Computed values

r²SCAN with the gap of HSE06, with independent particles gives SmCrS3 (space group Pnma) a k_film(365 nm) of 1.21 and a film refractive index at 365 nm of 3.41.

r²SCAN, with independent particles gives fcc Ag a k_film(365 nm) of 0.93 and a film refractive index at 365 nm of 1.25.